Calculated properties

BeH2 (beryllium hydride) [#122], neutral vacant H site, 48-atom cell, Be-rich by HSE06 (remark: doubtful: it includes the strain energy of another functional's geometry) => defect formation energy 1.65 eV
Sc5Sn2Sb [#140], neutral H at an interstitial site, 32-atom cell, from the pure elements by HSE06 (remark: doubtful: it includes the strain energy of another functional's geometry) => defect formation energy -0.98 eV
LaYPd4Al2 [#187], neutral Pd interstitial, 32-atom cell, from the pure elements by PET-OMat-S (machine-learned potential) => defect formation energy -0.59 eV
ordered BeSe0.5Te0.5 [#115], neutral Be interstitial, 32-atom cell, from the pure elements by MS1 (remark: doubtful: it includes the strain energy of another functional's geometry) => defect formation energy 4.47 eV
ordered In0.25Ga0.75P0.25As0.75 [#160], neutral As-on-P antisite, 32-atom cell, from the pure elements by LDA (remark: doubtful: it includes the strain energy of another functional's geometry) => defect formation energy -0.08 eV
Nb2Mo3S7Se3 [#8], neutral Nb-on-Mo antisite (next to 3 S and 3 Se), 45-atom cell, from the pure elements by MACE-MPA-0 (machine-learned potential) (remark: doubtful: it includes the strain energy of another functional's geometry) => defect formation energy -0.45 eV
ordered Ta1.5Nb0.5Mo [#123], neutral Nb-on-Ta antisite (8-fold site), 24-atom cell, from the pure elements by PBEsol => defect formation energy 0.12 eV
Ti3Pd2Al2 [R-3m], neutral C interstitial, 28-atom cell, from the pure elements by r²SCAN => defect formation energy 0.41 eV
Hf4S2Se5Te [Pm], neutral Se vacancy (site 2 of 5), 48-atom cell, from the pure elements by HSE06+D3(BJ) (remark: doubtful: it includes the strain energy of another functional's geometry) => defect formation energy 4.41 eV
Ca3LaAl8 [#160], neutral vacant Al site (site 4 of 4), 48-atom cell, from the pure elements by r²SCAN => defect formation energy 1.48 eV
K4Ag2SbBi [#38], neutral vacant Sb site, 32-atom cell, from the pure elements by PBEsol (remark: doubtful) => defect formation energy 2.62 eV
MgLa2Cu3Zn4 [#115], neutral vacant Cu site (8-fold site), 30-atom cell, from the pure elements by LDA (remark: doubtful: it includes the strain energy of another functional's geometry) => defect formation energy 0.70 eV
Mg2Zn2S3Se [Pm], neutral Mg vacancy (next to 4 S), 32-atom cell, from the pure elements by r2SCAN+rVV10 (remark: doubtful: it includes the strain energy of another functional's geometry) => defect formation energy 6.43 eV
CsRb2Ag3Bi2 [#166], neutral H at an interstitial site, 32-atom cell, from the pure elements by rVV10 (remark: doubtful: it includes the strain energy of another functional's geometry) => defect formation energy 0.91 eV
Na2MnSnSe4 [#81], neutral Na-on-Mn antisite, 32-atom cell, from the pure elements by LDA (remark: doubtful: it includes the strain energy of another functional's geometry) => defect formation energy -0.75 eV
La3AgAl3Ge2 [#157], neutral Ag-on-Al antisite, 27-atom cell, from the pure elements by PET-OMAD-S (machine-learned potential) => defect formation energy -0.43 eV